Computed values

| Crystal | Case | Functional | Remark | ¹¹⁵In C_Q [MHz] | EFG asymmetry parameter η |
|---|---|---|---|---|---|
| amorphous In-Ga mixed oxide with a molar In-to-Ga ratio of 3:1 | In atom (bonded to 6 O; 3.12 Å from the defect) at interstitial H (charge +1; as a hydroxyl; nearest metals In at 2.8 Å, Ga at 2.9 Å, In at 2.9 Å, In at 3.1 Å and In at 3.1 Å) | r2SCAN | such values missed their lab check, which had only other elements; a learned potential made the glass; includes a lasting rearrangement of the glass | 253 | 0.50 |